Calculated properties

amorphous 80Al₂O₃·20Li₂O by r²SCAN+rVV10 (remark: a learned potential made the glass; this method failed its lab check; its conductivities tend to be low) => κAF at 100 K 0.565 W m-1 K-1, κAF at 150 K 0.894 W m-1 K-1, κAF at 200 K 1.15 W m-1 K-1, κAF at 250 K 1.33 W m-1 K-1, κAF at 400 K 1.64 W m-1 K-1, κAF at 500 K 1.74 W m-1 K-1